DFT results

Formula	Space group	System	Functional	Intragranular κ_lat along the a axis (grain size 100 nm) [W/m·K]	Intragrain lattice thermal conductivity along b for a grain size of 100 nm [W/m·K]	Lattice contribution to the thermal conductivity along c within one grain of size 100 nm [W/m·K]
LaAl(BO3)2	R-3	at 600 K	r2SCAN meta-GGA	3.2	3.2	1.7
ZnPtTeO₆	P-31c, No. 163	at T = 600 K	r2SCAN meta-GGA	4.2	4.2	2.4
rhombohedral gadolinium oxyfluoride	-	at T = 300 K	r2SCAN meta-GGA	5.5	5.5	3.3
Mg₁₄ZnCoO₁₆	P4/mmm, No. 123	at T = 300 K	r2SCAN+U	11	11	13
NiRuSe4	P21/c	at 600 K	r2SCAN meta-GGA	3.7	4.3	4.3
Al₂CTe	I-42d, No. 122	at T = 600 K	r2SCAN meta-GGA	5.3	5.3	5.4
ZnAlCrO₄	Imma, No. 74	at T = 600 K	r2SCAN+U	9.1	9.1	8.8
SnP₂Se₆	R3, No. 146	at T = 300 K	r2SCAN+rVV10	1.9	1.9	0.51